Calculated properties

r²SCAN+D4 run on As2Au3Ba6Sb (#71) (remark: doubtful) finished: average electron effective mass = 0.17 m_e
PBEsol run on Cu2NiZn3 (#164), platinum atom occupying a copper lattice site (PtCu) (site 3 of 3), 1 out of 12 finished: electronic density of states near the Fermi level (within about 0.4 eV) = 0.357 states/eV per atom
AM05 run on CdNaS3Sb (#15), neutral sulfur monovacancy (VS) (6-fold site), 24-site supercell, all Δμ = 0 relative to the elemental phases (remark: doubtful: it includes the strain energy of another functional's geometry) finished: defect formation enthalpy ΔH_f = 2.2 eV
r2SCAN run on Bi2O5Sr2 (#14), neutral oxygen monovacancy (VO) (site 2 of 3), 36-site supercell finished: largest host-atom relaxation distance = 0.188 angstrom
HSE06 run on Al4GdGe2Ni (#166), silicon atom occupying a germanium lattice site (SiGe), 1 out of 8 (remark: doubtful: it includes the strain energy of another functional's geometry) finished: ΔE_sub = 0.2 eV
optB86b-vdW run on In2SeS (Pmn21), (100) surface, 10.1 Å film finished: IP = 5.6 eV
HSE06 run on C3Si2Ti (#8) finished: computed largest spacing between adjacent energy levels near the Fermi level = 2.385 eV, computed highest occupied to lowest unoccupied eigenvalue gap = 2.385 eV
r²SCAN+SOC run on AgCa2In (#225), mercury atom occupying a silver lattice site (HgAg), 1 out of 8 finished: electronic density of states near the Fermi level (within about 0.4 eV) = 0.575 states/eV per atom
HSE06 run on AgKO2 (#47), neutral silver monovacancy (VAg), 32-site supercell, all Δμ = 0 relative to the elemental phases (remark: doubtful: it includes the strain energy of another functional's geometry) finished: defect formation enthalpy ΔH_f = 3.8 eV
r²SCAN+SOC run on TiTaNbIr (F-43m), (110) surface, 11.2 Å film (remark: doubtful: it includes the strain energy of another functional's geometry) finished: E_surf = 2.5 J m⁻²
HSE12s run on YbPt3 (Pm-3m) finished: electronic density of states near the Fermi level (within about 0.4 eV) = 1.798 states/eV per atom
HSE06 run on Pt4Pd5Zn4 (I4/m), (110) surface, 6.8 Å film finished: WF = 4.9 eV
PBEsol run on ordered Ga0.6Al0.4As0.8Sb0.2 (#8), (010) facet, 6.1 Å thick layer (remark: doubtful: the gap is so narrow that the bands may be crossed or inverted) finished: computed energy gap = 0.1 eV
r2SCAN run on UVC2 (Pnma) finished: electronic density of states near the Fermi level (within about 0.4 eV) = 0.937 states/eV per atom
r2SCAN run on AlBaSrZn (#160), (11-20) facet, 6.7 Å thick layer finished: E_surf = 0.6 J m⁻²
PBEsol+D3(BJ) run on Ga8Te4Se3S (P1), neutral Se vacancy (site 3 of 3), 32-atom cell, from the pure elements (remark: doubtful: it includes the strain energy of another functional's geometry) finished: defect formation enthalpy ΔH_f = 3.0 eV
rev-vdW-DF2 run on Na2O2Sr (#164), (11-20) facet, 11.2 Å thick layer finished: electron affinity χ = 2.1 eV
r²SCAN+SOC run on Mg2PRu2 (#127), (100) facet, 6.0 Å thick layer finished: WF = 3.6 eV
r2SCAN run on N2TaW (#7) finished: electronic density of states near the Fermi level (within about 0.4 eV) = 0.353 states/eV per atom, energy relative to the composition-weighted average of WN and TaN in their I41md forms = -3.005 meV per atom
r²SCAN+SOC run on Au2RhSr8 (#12) finished: electronic density of states near the Fermi level (within about 0.4 eV) = 0.661 states/eV per atom
r²SCAN+rVV10 run on Zn4Te3Se (I4mm) finished: E_f = -0.4 eV/atom
r2SCAN run on Cu8Fe (#139) (remark: not the ground state) finished: electronic density of states near the Fermi level (within about 0.2 eV) = 0.523 states/eV per atom, spin polarisation in the vicinity of the Fermi level = -45.01 %, maximum site-projected spin moment = 3.100 μ_B
HSE06 run on ordered In0.2Ga0.8As0.4Sb0.6 (#160), (11-20) facet, 4.3 Å thick layer (remark: doubtful: it includes the strain energy of another functional's geometry) finished: E_surf = 0.4 J m⁻²
WC run on ordered CoPTe0.75Se0.25 (#7) (remark: doubtful: it includes the strain energy of another functional's geometry) finished: energy relative to the composition-weighted average of CoPSe and CoPTe in their Pbca forms = 16.78 meV per atom
PBEsol run on NiPt4V5 (#123), (101) facet, 5.3 Å thick layer finished: WF = 4.7 eV
HSE03 run on H4O4P2Zn (#51), neutral zinc monovacancy (VZn), 44-site supercell finished: computed largest spacing between adjacent energy levels near the Fermi level = 4.946 eV, computed highest occupied to lowest unoccupied eigenvalue gap = 0.519 eV, total magnetic moment per cell = 2 μ_B, maximum site-projected spin moment = 0.437 μ_B
SCAN run on ordered BeGe0.5Si0.5P2 (#82) finished: computed energy gap = 1.1 eV
PBEsol run on InGa2Al2P5 (I-4m2), (100) surface, 7.8 Å film finished: IP = 5.3 eV
PBEsol run on Ag4Au5Zn4 (#2), neutral gold monovacancy (VAu) (next to 8 Au and 4 Zn), 26-site supercell, all Δμ = 0 relative to the elemental phases finished: defect formation enthalpy ΔH_f = 0.7 eV
HSE06 run on Hf5InRu4 (#123), (110) facet, 4.5 Å thick layer finished: computed energy gap = 0.0 eV
HSE06 run on NbSb4V (#8), tantalum atom occupying a niobium lattice site (Ta_Nb), 1 out of 6 finished: electronic density of states near the Fermi level (within about 0.4 eV) = 0.174 states/eV per atom
TASK run on Hf2TiMoSi2 (P21/m), (100) surface, 13.8 Å film finished: WF = 2.7 eV